Calculated properties

1. 4H-SiC (P63mc), Al on Si's site next to Sc on Si's site, 4H polytype, charge -1, spin 1/2, on the hexagonal site of Si and the quasi-cubic site of Si, about Cs symmetry, nucleus: Si with 4 C at 1.83 to 1.88 Å, 1.83 Å from the atom with the most spin, mean of 2 alike: HSE (remark: the isotropic part lacks core polarization) Si-29 contact hyperfine constant 29.8 MHz, b(²⁹Si) (A∥ = a + 2b) 0.43 MHz
2. ZrSiO4 (I41/amd), La on Zr's site next to N on O's site, charge 0, spin 1, about Cs symmetry, nucleus: Si with 3 O at 1.58 to 1.60 Å and 1 N at 1.79 Å, 1.79 Å from the atom with the most spin: r²SCAN on HSE06 geometries (remark: the ground state is unsure; the isotropic part lacks core polarization) Si-29 contact hyperfine constant 26.7 MHz, b(²⁹Si) (A∥ = a + 2b) -0.14 MHz
3. β-trisilicon tetranitride, osmium substitutional on silicon, charge +2, spin 1, about Cs symmetry, nucleus: Si with 4 N at 1.70 to 1.78 Å, 2.96 Å from the atom with the most spin: HSE (remark: the ground state is unsure; the isotropic part lacks core polarization) Si-29 contact hyperfine constant -13.8 MHz, b(²⁹Si) (A∥ = a + 2b) -1.39 MHz
4. diamond cubic elemental silicon, carbon–bismuth defect pair (C(Si)–Bi(Si)), charge 0, spin 1/2, about C3v symmetry, nucleus: Si with 4 Si at 2.35 to 2.36 Å, 8.14 Å from the atom with the most spin, mean of 3 alike: r²SCAN on HSE06 geometries (remark: the isotropic part lacks core polarization) Si-29 contact hyperfine constant -18.9 MHz, b(²⁹Si) (A∥ = a + 2b) -1.26 MHz
5. alpha-quartz silicon(IV) oxide (P3221), lithium–gallium defect pair (Li(i)–Ga(Si)), charge +1, spin 1/2, about C1 symmetry, nucleus: Si with 4 O at 1.60 to 1.64 Å, 3.8 Å from the atom with the most spin: DD-PBE0 on HSE06 geometries (remark: HSE06, which gave the structure, may spread the hole too far; the isotropic part lacks core polarization) Si-29 contact hyperfine constant 1.88 MHz, b(²⁹Si) (A∥ = a + 2b) -0.37 MHz
6. Si2N2O (Cmc21), vanadium (V, which isn't a vacancy) on Si's site, charge 0, spin 1/2, about C1 symmetry, nucleus: Si with 1 O at 1.62 Å and 3 N at 1.70 to 1.73 Å, 3.01 Å from the atom with the most spin: PBEsol on HSE06 geometries (remark: the isotropic part lacks core polarization) Si-29 contact hyperfine constant -14.8 MHz, b(²⁹Si) (A∥ = a + 2b) -1.49 MHz
7. HfSiO4 (I41/amd), F on O's site next to a vacancy of Hf, charge 0, spin 1/2, about C1 symmetry, nucleus: Si with 4 O at 1.60 to 1.69 Å, 1.69 Å from the atom with the most spin: HSE (remark: this charge is never the stable one; the isotropic part lacks core polarization) Si-29 contact hyperfine constant 33.0 MHz, b(²⁹Si) (A∥ = a + 2b) -0.99 MHz
8. zinc-blende SiGe (F-43m), Ni on Si's site, an ordered alloy, charge -2, spin 1, about C3v symmetry, nucleus: Si with 4 Ge at 2.40 Å, 7.84 Å from the atom with the most spin, mean of 6 alike: HSE (remark: the isotropic part lacks core polarization) Si-29 contact hyperfine constant -3.70 MHz, b(²⁹Si) (A∥ = a + 2b) -0.53 MHz